{"formula": "ZnBe₃Se₄", "sg": "#215", "xc": "r²SCAN with HSE06 band edges", "p-type doping limit above the VBM [eV]": -0.46, "depth of the n-type pinning level below EC [eV]": 0.81}
{"formula": "Rb₂MoS₄(100)", "sg": "#62", "case": "terminated by S over Rb, from the bulk band edges", "xc": "r²SCAN+rVV10", "ionisation energy [eV]": 5.29}
{"formula": "M-type YTaO₄", "case": "yttrium vacancy", "xc": "r²SCAN with HSE06 band edges", "luminescence band width at 300 K for capture of an electron by the defect with charge -2 [eV]": 0.69}
{"formula": "AlAs", "sg": "F-43m", "case": "N migration by the interstitial mechanism, zinc-blende, charge -1", "xc": "HSE06", "ΔEm for 3D migration [eV]": 1.70}
{"formula": "CdInAsS", "sg": "#160", "case": "terbium replacing cadmium", "xc": "r²SCAN+rVV10 with HSE06 band edges", "remark": "4f levels left out", "trap level Et − Ev (+1/0) [eV]": 0.91, "donor ionization energy (+1/0) [eV]": 0.01}
{"formula": "C-type Sc₂O₃", "case": "magnesium replacing scandium adjacent to the scandium vacancy", "xc": "r²SCAN", "remark": "Mg_Sc–v_Sc(-4) may not be converged", "trap level Et − Ev (−1/−4) [eV]": 1.33}
{"formula": "corundum (Al₂O₃)", "case": "tin replacing aluminum", "xc": "r²SCAN with HSE06 band edges", "remark": "further charges may be stable", "trap level Et − Ev (+1/−1) [eV]": 5.91, "trap depth Ec − Et (+1/−1) [eV]": 2.18}
{"formula": "BaMg(CO₃)₂", "sg": "#148", "case": "oxygen vacancy", "xc": "r²SCAN with HSE06 band edges", "trap level Et − Ev (+2/+1) [eV]": 2.05, "trap depth Ec − Et (+2/+1) [eV]": 4.20, "trap level Et − Ev (+1/0) [eV]": 2.53, "donor ionization energy (+1/0) [eV]": 3.73, "acceptor ionization energy (0/−1) [eV]": 5.48, "trap depth Ec − Et (0/−1) [eV]": 0.77}
{"formula": "BaFeNiAs2", "sg": "I-4m2", "case": "(101) surface, ending in half a plane of Ba over Fe and, on the other side, ending in half a plane of Ba over Ni", "xc": "r²SCAN", "average surface energy [J/m2]": 0.90, "directionally averaged mean tensile surface stress f [N/m]": 0.3}
{"formula": "BaSr3O4", "sg": "Cmmm", "case": "V on Sr's site, site 2b at 0.5 0 0", "xc": "r²SCAN with HSE06 band edges", "number of unpaired electrons in the +3 charge state": 0.00, "number of unpaired electrons in the +2 charge state": 1, "number of unpaired electrons in the +1 charge state": 2, "number of unpaired electrons in the 0 charge state": 3}
{"formula": "titanite-type CaGe2O5", "sg": "C2/c", "case": "Ge vacancy, site 4e at 0 0.69 0.25", "xc": "r²SCAN with HSE06 band edges", "remark": "further charges may be stable", "number of unpaired electrons in the -4 charge state": 0.00}
{"formula": "Na4SnO4", "sg": "P-1", "case": "(2-21) surface, ending in NaO (out of Na4SnO4) over Na3SnO3 (out of Na4SnO4) and Na4SnO4, from the bulk band edges", "xc": "r²SCAN", "ionisation energy [eV]": 5.04}